DFT-HSE06 run on Si dangling bond backed by three C near the nitrided SiO₂/4H-SiC interface on the polar faces, 0.7 Å into the 4H-SiC from interface 1, the Si face, (0001), of 4H-SiC against nitrided SiO2 (remark: one site in one model; this method failed its lab check) finished: (0/-1) charge transition level above the VBM of amorphous SiO₂ = 5.39 eV, separation between the amorphous SiO₂ conduction-band edge and the 0/-1 trap level, E_C − E_t = 2.09 eV
DFT-HSE06 run on vacant N site near the interface of SiO₂ on Si₃N₄, site in the amorphous Si₃N₄ film, 0.3 Å off interface 2, CN = 3 (Si) (remark: one site in one model; a metastable level; this method missed its lab check) finished: (0/-1) charge transition level above the VBM of amorphous SiO₂ = 4.39 eV, separation between the amorphous SiO₂ conduction-band edge and the 0/-1 trap level, E_C − E_t = 3.09 eV
DFT-HSE06 run on V_Si defect near SiO₂-covered Si(001) (model 3), 0.6 Å into the Si from interface 2, at a site bonded to 2 O + 2 Si (remark: one site in one model; one charge is only metastable; includes a wider rearrangement of the stack; not converged with the cell's size; this method missed its lab check) finished: (0/-1) charge transition level above the VBM of amorphous SiO₂ = 5.98 eV, separation between the amorphous SiO₂ conduction-band edge and the 0/-1 trap level, E_C − E_t = 1.49 eV, (0/-2) charge transition level above the Si VBM = 1.44 eV, trap depth below the Si conduction band, 0/-2 transition = -0.32 eV, (0/-2) charge transition level above the VBM of amorphous SiO₂ = 5.59 eV, separation between the amorphous SiO₂ conduction-band edge and the 0/-2 trap level, E_C − E_t = 1.88 eV
DFT-HSE06 run on O vacancy close to the o-Hf₀.₅Zr₀.₅O₂(100)/a-SiO₂ heterointerface, 0.3 Å into the orthorhombic Hf0.5Zr0.5O2 from interface 1, at a site bonded to 1 Hf + 1 Si + 1 Zr (remark: one site in one model; this method missed its lab check) finished: (0/-1) charge transition level above the VBM of amorphous SiO₂ = 5.59 eV, separation between the amorphous SiO₂ conduction-band edge and the 0/-1 trap level, E_C − E_t = 1.88 eV, E_t − E_V (-1/-2, o-Hf₀.₅Zr₀.₅O₂) = 5.05 eV, transition level below conduction band of orthorhombic Hf0.5Zr0.5O2 (-1/-2) = 0.52 eV, (-1/-2) charge transition level above the VBM of amorphous SiO₂ = 5.62 eV, separation between the amorphous SiO₂ conduction-band edge and the -1/-2 trap level, E_C − E_t = 1.85 eV
DFT-HSE06 run on near-interface V_O, monoclinic HfO₂(001) on amorphous SiO₂, site bonded to 3 Hf atoms, 5.9 Å on the monoclinic HfO₂ side of interface 2 (remark: one site in one model; this method missed its lab check) finished: (+1/0) charge transition level above the VBM of amorphous SiO₂ = 4.77 eV, separation between the amorphous SiO₂ conduction-band edge and the +1/0 trap level, E_C − E_t = 2.70 eV, defect level (0/-1) measured from the valence band edge of monoclinic HfO₂ = 5.40 eV, thermodynamic transition level (0/-1) below the monoclinic HfO₂ CBM = 0.28 eV, (0/-1) charge transition level above the VBM of amorphous SiO₂ = 6.00 eV, separation between the amorphous SiO₂ conduction-band edge and the 0/-1 trap level, E_C − E_t = 1.48 eV
DFT-HSE06 run on interstitial H atom in the vicinity of the a-SiO₂/a-InGaZnO₄ interface, depth of 4.0 Å in amorphous InGaZnO₄ from interface 2, 1 O neighbor(s) in charge state +1, 1 Ga neighbor(s) in charge state -1 (remark: one site in one model; one charge is only metastable; its depth differs with its charge; this method missed its lab check) finished: (+1/-1) charge transition level above the VBM of amorphous SiO₂ = 4.90 eV, separation between the amorphous SiO₂ conduction-band edge and the +1/-1 trap level, E_C − E_t = 2.58 eV